First-principles data

- Y2ScB6 (Pbam): r²SCAN lightness in the CIE L*a*b* color space 71, CIELAB a* -1, CIELAB b* (+ yellow, − blue) 0.00, chroma C* 1
- BaLaCuTe3 (Pnma): r²SCAN+rVV10 nearest-neighbour Cu–Te distance 2.64 Å, nearest-neighbour La–Te distance 3.15 Å, nearest-neighbour Ba–Te distance 3.49 Å
- Ti2TaNb (Cmcm): r²SCAN magnitude of C_Q(Ta) 119 MHz, position of the highest-frequency peak in the tantalum NQR spectrum 25.3 MHz, main component V_zz of the EFG tensor at Nb 4.23 ×10²¹ V/m², EFG asymmetry (Nb) 0.79, magnitude of C_Q(Nb) 32.7 MHz, position of the highest-frequency peak in the niobium NQR spectrum 5.17 MHz
- YAB (YAl3(BO3)4) (R32): r²SCAN main component V_zz of the EFG tensor at Y -4.74 ×10²¹ V/m², EFG asymmetry (Y) 0.00, main component V_zz of the EFG tensor at Al -0.34 ×10²¹ V/m², EFG asymmetry (Al) 0.55, magnitude of C_Q(Al) 1.20 MHz, position of the highest-frequency peak in the aluminum NQR spectrum 0.341 MHz